Within DFT (LDA), TiHfSrBaO₆ (F-43m, cubic) is found to have an average volume per atom of 12.8 A^3/atom. AlKSTe (Pmm2, orthorhombic) (at 3 GPa) was studied in DFT-r2SCAN, where its maximum first-shell K–neighbour separation r_max equals 3.265 Å and its (V − V_0)/V_0 equals -7.466 %. Within PET-OMat-S+D3(BJ) (machine-learned potential), InScY₂N₄ (Cmme, orthorhombic) is found to have a ΔE_f of -1.42 eV per atom. PbAs2O6 (P-31m) (on the lattice of HgAs2O6) was studied in DFT-PBEsol, where its calculated direct gap E_g,dir equals 2.258 eV. Cd₅Cu₂ (P6₃/mmc, hexagonal) (+0.75% uniaxial strain along [0001]) was studied in PBE+D3(BJ), where its electronic density of states near the Fermi level (within about 0.4 eV) equals 0.236 states/eV per atom. Al₅P₂As₃ (Imm2, orthorhombic) (on the lattice of Ga5P2As3) was studied in WC (remark: doubtful), where its effective mass of electrons equals 0.33 mₑ. Al₂PAs (R3m, rhombohedral) was studied in WC, where its effective mass of electrons equals 0.31 mₑ. Ge₃Si₃N₈ (R3, rhombohedral) (-3.6% uniaxial strain along [0001]) was studied in PBEsol+D3(BJ), where its effective mass of electrons equals 0.41 mₑ.